We ran PBEsol on CsLiCu2Br4 [I222] (-0.5% uniaxial strain along [100]) (remark: without LO-TO splitting) and found that its top zone-centre optical mode is 313 cm⁻¹.